Computed values

* OH-terminated amorphous HfO2 (6.7 OH nm⁻²), reaction O-H* + HfCpCl3 → O-Hf(C5H5)Cl2* + HCl (HfCpCl3 = trichloro(cyclopentadienyl)hafnium) at a full inhibitor layer of aniline (bound by aniline + OH* → C6H6N* + H2O; 4.2 per nm²), supercell area 1.19 nm², p_gas = 10 Pa: transition-state theory on rev-vdW-DF2//r2SCAN+rVV10 (remark: not checked against measurements; a higher saddle may lie on the way; from a constrained structure, not a true saddle; one patch of a glass that a learned potential made; the products lie above the transition state; with estimated vibrations) log10 of the rate constant from the adsorbed state in s⁻¹ at 250 °C -14.1
* clean (110) facet of W, reaction Hf(NMe2)4 → C8H23HfN4* + H* (by C-H scission; Hf(NMe2)4 = tetrakis(dimethylamido)hafnium) at a full inhibitor layer of 1-octanethiol (bound by OctSH → C8H17S* + ½ H2; 6.1 per nm²), supercell area 1.48 nm², p_gas = 10 Pa: transition-state theory on optB88-vdW//r2SCAN+rVV10 (remark: not checked against measurements; from a constrained structure, not a true saddle; with estimated vibrations) log10 of the rate constant from the adsorbed state in s⁻¹ at 250 °C -111.2
* clean (111) facet of Cu, reaction Co(CO)3(NO) → Co(CO)2(NO)* + CO* at a full inhibitor layer of butanethiol (bound by BuSH → C4H9S* + ½ H2; 6.1 per nm²), less one molecule per cell,, supercell area 1.48 nm², p_gas = 10 Pa: transition-state theory on optB88-vdW//r2SCAN+rVV10 (remark: not checked against measurements; from a constrained structure, not a true saddle; the inhibitors move aside, over an unknown barrier; the top may be a constrained point on the way into the layer; with estimated vibrations) log10 of the rate constant from the adsorbed state in s⁻¹ at 250 °C -3.9
* OH-terminated amorphous SiO2 (4.1 OH nm⁻²), reaction O-[C3H9Si]* + Y(MeCp)3 → O-Y(MeCp)2* + [C3H9Si]MeCp (Y(MeCp)3 = tris(methylcyclopentadienyl)yttrium) at a full inhibitor layer of (dimethylamino)trimethylsilane (bound by SiMe3(NMe2) + H* → SiC3H9* + C2H7N; 2.8 per nm²), supercell area 1.45 nm², p_gas = 10 Pa: transition-state theory on HSE06-D3(BJ)//r2SCAN+rVV10 (remark: not checked against measurements; a higher saddle may lie on the way; one patch of a glass that a learned potential made; the slab has a lower form; with estimated vibrations) log10 of the rate constant from the adsorbed state in s⁻¹ at 250 °C -24.8
* clean (100)-oriented TiN surface, reaction GaMe3 → GaMe2* + Me* (GaMe3 = trimethylgallium) at a full inhibitor layer of butanethiol (bound by BuSH → C4H9S* + ½ H2; 5.6 per nm²), less one molecule per cell,, supercell area 1.78 nm², p_gas = 10 Pa: transition-state theory on optB88-vdW//r2SCAN+rVV10 (remark: not checked against measurements; from a constrained structure, not a true saddle; the inhibitors move aside, over an unknown barrier; the reference layer relaxed to a lower form; with estimated vibrations) log10 of the rate constant from the adsorbed state in s⁻¹ at 250 °C -1.6